clean Ru(0001) surface, reaction SiH(NMe2)3 → Si(NMe2)3* + H* (SiH(NMe2)3 = tris(dimethylamino)silane) at a full inhibitor layer of butanethiol (bound by BuSH → C4H9S* + ½ H2; 5.7 per nm²), less one molecule per cell,, 1.57 nm² cell, gas at 10 Pa / transition-state theory on r2SCAN+rVV10 (remark: not checked against measurements; a higher saddle may lie on the way; with estimated vibrations) / Arrhenius activation energy of the reaction from the adsorbed state (250 °C) 2.76 eV / log10 of the prefactor of the reaction from the adsorbed state in s⁻¹ (250 °C) 10.4 / log10 of the rate constant of the reaction from the adsorbed state in s⁻¹ (250 °C) -16.2 / log10 of the reverse rate constant in s⁻¹ (250 °C) 3.3 / log10 of the reaction probability per collision (250 °C) -29.8
a-HfO₂ slab with 6.7 surface OH per nm², reaction [C6H6N]* + Hf(OiPr)4 → OiPr* + [C6H6N]Hf(OiPr)3 (Hf(OiPr)4 = tetraisopropoxohafnium) at a full inhibitor layer of aniline (bound by aniline + OH* → C6H6N* + H2O; 4.2 per nm²), 1.19 nm² cell, gas at 10 Pa / transition-state theory on ωB97M-V//r2SCAN+rVV10 (remark: not checked against measurements; crowded by its periodic images; from a constrained structure, not a true saddle; one patch of a glass that a learned potential made; with estimated vibrations) / Arrhenius activation energy of the reaction from the adsorbed state (250 °C) 1.28 eV / log10 of the rate constant of the reaction from the adsorbed state in s⁻¹ (250 °C) -1.4
a-SiO₂ slab with 4.1 surface OH per nm², reaction O-H* + MoO2Cl2 → O-MoO2Cl* + HCl at a full inhibitor layer of octylphosphonic acid (bound by OctPO3H2 + OH* → PC8H18O3* + H2O; 4.1 per nm²), less one molecule per cell,, 1.45 nm² cell, gas at 10 Pa / transition-state theory on r2SCAN+rVV10 (remark: not checked against measurements; from a constrained structure, not a true saddle; one patch of a glass that a learned potential made; the reference layer relaxed to a lower form; the slab has a lower form; the top may be a constrained point on the way into the layer; with estimated vibrations) / Arrhenius activation energy of the reaction from the adsorbed state (400 °C) 0.12 eV / log10 of the prefactor of the reaction from the adsorbed state in s⁻¹ (400 °C) 12.2 / log10 of the rate constant of the reaction from the adsorbed state in s⁻¹ (400 °C) 11.3 / log10 of the reverse rate constant in s⁻¹ (400 °C) 11.4 / log10 of the reaction probability per collision (400 °C) -3.1
clean Cu(111) surface, reaction C8H20NSi* + H2O → SiMe2(nBu)(NMe2) + OH* at a full inhibitor layer of butyl(dimethylamino)dimethylsilane (bound by SiMe2(nBu)(NMe2) → SiC8H20N* + ½ H2; 1.3 per nm²), 1.48 nm² cell, gas at 10 Pa / transition-state theory on rev-vdW-DF2//r2SCAN+rVV10 (remark: r2SCAN+rVV10 missed its lab check on layers' densities and losses) / Arrhenius activation energy of the reaction from the adsorbed state (250 °C) 1.09 eV / log10 of the rate constant of the reaction from the adsorbed state in s⁻¹ (250 °C) -0.1 / log10 of the reverse rate constant in s⁻¹ (250 °C) -1.7 / Arrhenius activation energy of desorption of the gaseous product (250 °C) 0.93 eV / log10 of the rate constant of desorption of the gaseous product in s⁻¹ (250 °C) 9.5 / log10 of the reaction probability per collision (250 °C) -11.2
bare (100) face of TiN, reaction MoO2Cl2 → MoO2Cl* + Cl* at a full inhibitor layer of benzaldehyde (bound by benzaldehyde → benzaldehyde*; 2.2 per nm²), less one molecule per cell,, 1.78 nm² cell, gas at 10 Pa / transition-state theory on rev-vdW-DF2//r2SCAN+rVV10 (remark: not checked against measurements; with estimated vibrations) / Arrhenius activation energy of the reaction from the adsorbed state (400 °C) 1.07 eV / log10 of the rate constant of the reaction from the adsorbed state in s⁻¹ (400 °C) 5.2 / log10 of the reverse rate constant in s⁻¹ (400 °C) 10.9 / log10 of the forward rate per site in s⁻¹, ignoring the reverse reaction (400 °C) 4.1
clean W(110) surface, reaction C6H6N* + H2 → aniline + H* at a full inhibitor layer of aniline (bound by aniline → C6H6N* + ½ H2; 2.7 per nm²), 1.48 nm² cell, gas at 10 Pa / transition-state theory on rev-vdW-DF2//r2SCAN+rVV10 (remark: r2SCAN+rVV10 missed its lab check on layers' densities and losses) / Arrhenius activation energy of the reaction from the adsorbed state (250 °C) 0.78 eV / log10 of the rate constant of the reaction from the adsorbed state in s⁻¹ (250 °C) 3.3 / log10 of the reverse rate constant in s⁻¹ (250 °C) 5.1 / Arrhenius activation energy of desorption of the gaseous product (250 °C) 2.17 eV / log10 of the rate constant of desorption of the gaseous product in s⁻¹ (250 °C) -1.5 / log10 of the reaction probability per collision (250 °C) -16.0
amorphous Si3N4 with 4.3 NH2 and 4.3 NH per nm², carrying the product of N-H* + MoCp2H2 → N-MoH2(C5H5)* + CpH, reaction MoH2(C5H5)* + H2 → MoH3(C5H5)* + H* (with that H on an atom that held the fragment), 1.16 nm² cell, gas at 10 Pa / transition-state theory on r2SCAN+rVV10 (remark: not checked against measurements; includes a rearrangement of the surface; its edge-sharing tetrahedra may be unusually reactive; one patch of a glass that a learned potential made; the slab has a lower form) / Arrhenius activation energy of the reaction from the adsorbed state (250 °C) 0.73 eV / log10 of the prefactor of the reaction from the adsorbed state in s⁻¹ (250 °C) 13.2 / log10 of the rate constant of the reaction from the adsorbed state in s⁻¹ (250 °C) 6.2 / log10 of the forward rate per site in s⁻¹, ignoring the reverse reaction (250 °C) -3.3